Calculated properties

formula & space group & method & remark & lowest zone-center optical phonon frequency (negative if imaginary) [cm^-1] \\
\hline
Mg4NbPd5 & P4/mmm & PBEsol & - & 53.26 \\
Al3 Sr2 Zn1 & Cm & PET-OMat-S (machine-learned potential) & - & 82.46 \\
CsKPt2O4 & Amm2 & MACE-MPA-0 (machine-learned potential) & doubtful: it relaxed to a cell whose proportions differ from the given one's by over 8% & 42.75 \\
S1 Te3 Zn4 & I-42m & Stillinger-Weber (force field) & - & 94.83 \\
HgZn2S3 & P21 & PET-OMat-S (machine-learned potential) & - & 20.78 \\
CuInSn2 & P4/mmm & PBEsol & - & 24.85 \\
In3 Ti4 & P6_3/m & PET-OMat-S (machine-learned potential) & - & 68.01 \\
Cd1 Co1 O1 S1 & P4/nmm & PBEsol & - & 25.16 \\
Y4SiAs2Se & I-4m2 & MACE-MPA-0 (machine-learned potential) & - & 84.83 \\
Au2 Ba1 Sn1 & R-3m & PBEsol & - & 56.30 \\
Cr1 Ir4 & I4/m & PBEsol & - & 122.3 \\
Al1 Ir1 Ru1 Zr1 & F-43m & PET-OMat-S+D3(BJ) (machine-learned potential) & - & 192.6 \\
Mo5 S7 Se1 Te2 & Cm & rVV10 & - & 50.21 \\
C1 La1 Sc1 & Pmmn & PET-OMat-S (machine-learned potential) & - & 54.88 \\
C1 Co4 Fe2 Ge2 & I4/mmm & PBEsol & - & 20.95 \\
Mg1 Rh2 Si1 & Cmcm & PET-OMat-S (machine-learned potential) & - & 115.6 \\